compound & case & method & remark & result \\
\hline
formation of MoO(SiH$_{2}$ClO)Cl$_{3}$ from MoO$_{2}$Cl$_{2}$ and SiH$_{2}$Cl$_{2}$ via gas-phase addition & - & transition-state theory with Eckart tunneling on r²SCAN-D4//ωB97X-D3(BJ) & not checked against measurements; may be far slower at low pressure & log10 of the rate constant in cm³ molecule⁻¹ s⁻¹ (100 °C, high-pressure limit) -24.8; log10 of the rate constant in cm³ molecule⁻¹ s⁻¹ (200 °C, high-pressure limit) -22.8; log10 of the rate constant in cm³ molecule⁻¹ s⁻¹ (300 °C, high-pressure limit) -21.4; log10 of the rate constant in cm³ molecule⁻¹ s⁻¹ (400 °C, high-pressure limit) -20.5 \\
Mo(NH)(PF$_{3}$)$_{3}$* dissociation to MoN(PF$_{3}$)$_{3}$* and H* on the Mo/N termination of β-Mo$_{2}$N(001) & - & harmonic transition-state theory on rev-vdW-DF2 & this method missed its lab check on barriers; the program warned about an electronic state & log10 of the backward rate constant in s⁻¹ (300 °C, per site at unit coverages) 5.6 \\
gas-phase dissociation Si(nBu)Cl2 → Si(nBu)Cl + Cl & - & r²SCAN-D4//ωB97X-D3(BJ) & not checked against measurements & bond dissociation energy at 0 K 3.67 eV \\
pristine Ru(0001) & C atom (in CH3Ga; bonded to 3 H and Ga) of reacted GaMe3 (split into CH3Ga (on Ru) and 2 × CH3 (on Ru)), adsorbate coverage of 0.99 per nm² & PBEsol ΔSCF on r²SCAN+rVV10 geometries & its lab check passed, but had no case like this; other products may be lower & core-level C 1s binding energy (from the Fermi level, calibrated to one measured line) 283.80 eV \\
BMe3 adsorbed on bare Rh(111) & adsorbed as the whole molecule, 1.01 per square nanometre & r²SCAN+rVV10 & this method missed its lab check & adsorption energy (negative if bound) -1.04 eV \\
4H-SiC(1-100)/SiO$_{2}$ interface structure & O atom (bonded to 2 Si at 1.61 to 1.62 Å with an angle of 147°; 6.0 Å into the amorphous SiO2 from the interface) in a stack & PBEsol ΔSCF on HSE06 geometries & atoms' shifts narrowly missed their lab check; one small model of the interface & core-level O 1s binding-energy shift (relative to the mean line inside the amorphous SiO2) 0.02 eV; initial-state part of the O 1s shift (relative to the mean line inside the amorphous SiO2) -0.07 eV; final-state (screening) part of the O 1s shift (relative to the mean line inside the amorphous SiO2) 0.09 eV \\
gas-phase reaction InH2(hmds) → InH + SiMe3(NHSiMe3) & hmds: bis(trimethylsilyl)amido & ωB97M-V//PBE0-D3(BJ) & not checked against measurements & reaction enthalpy at 298 K 35.1 kJ/mol; Gibbs energy of reaction at 298 K and 1 bar -9 kJ/mol; Gibbs energy of reaction at 500 K and 1 bar -40 kJ/mol; Gibbs energy of reaction at 700 K and 1 bar -70 kJ/mol \\
gas-phase dissociative electron attachment e⁻ + ZnCpCl → ZnCl⁻ + Cp & - & PBE0-D3(BJ)//ωB97X-D3(BJ) & not checked against measurements & thermochemical threshold energy at 0 K 0.75 eV \\
dissociation of gaseous SiHFBr$_{2}$⁺ into SiHBr$_{2}$ and F⁺ & - & ωB97M-V//ωB97X-D3(BJ) & not checked against measurements & dissociation energy at 0 K 13.38 eV \\
electron-impact production of Cl⁺ from gaseous SeCl with neutral Se and 2 free electrons in the final state & - & PBE0-D3(BJ)//ωB97X-D3(BJ) & not checked against measurements & thermochemical threshold energy at 0 K 15.79 eV \\
W substituting for Ti in amorphous Ti$_{47}$N$_{33}$O$_{20}$ & averaged over sites & r²SCAN & not checked against measurements; a learned potential made the glass & substitution energy (against bulk W and bulk Ti) 3.05 eV \\
Sn_2 cluster on bare TaN(100) with a distorted cubic structure of the substrate & minimum-energy configuration found, non-reacted with the surface & RPBE & the same calculation in r2SCAN+rVV10 missed its lab check; a soft, vacancy-free slab, unlike the real crystal & binding energy per atom against isolated adatoms (positive if bound) 0.03 eV; energy to detach one atom as an isolated adatom 0.05 eV; binding energy per atom against free atoms (positive if bound) 2.69 eV \\